DFT results

ZrV6MnFe (#8) was studied in SevenNet-l3i5 (machine-learned potential), where its cell volume per atom equals 13.8 Å3/atom.
Within PET-OMat-S (machine-learned potential), Lu3ScHfN4 (#8) is found to have a cell volume per atom of 14.2 Å3/atom.
Within PET-OMat-S (machine-learned potential), ordered Mg0.5Cd0.5Zn2P2 (#12) is found to have a cell volume per atom of 18.2 Å3/atom.
Within r²SCAN, Ir5Pt (#123) is found to have a cell volume per atom of 14.4 Å3/atom.
RuRh2Co (#166) was studied in GGA-PBEsol, where its cell volume per atom equals 12.8 Å3/atom.
Within HSEsol, NiPdSi (P-62m) is found to have a cell volume per atom of 12.3 Å3/atom.
RuRh8 (#139) was studied in MACE-MPA-0 (machine-learned potential), where its cell volume per atom equals 14.1 Å3/atom.
Nb2IrCo3 (#166) was studied in r²SCAN, where its cell volume per atom equals 13.3 Å3/atom.